Calculated properties

According to r²SCAN on HSE06 geometries, Mg on In's site next to Zr on In's site in bixbyite In2O3 [Ia-3] (charge +1, spin 1/2, on the In site with 6 O at a mean 2.18 Å and the In site with 6 O at a mean 2.19 Å, about C1 symmetry) has a net spin on all the In atoms of -0.03 electrons, a net spin on all the Mg atoms of -0.01 electrons, a net spin on all the O atoms of 1.03 electrons and a net spin on all the Zr atoms of 0.00 electrons.
According to r²SCAN on HSE06 geometries, N on P's site next to a vacancy of P in zinc-blende InP [F-43m] (charge 0, spin 1/2, about C1 symmetry) (remark: this charge is never the stable one) has a net spin on all the In atoms of 0.57 electrons, a net spin on all the N atoms of 0.09 electrons and a net spin on all the P atoms of 0.34 electrons.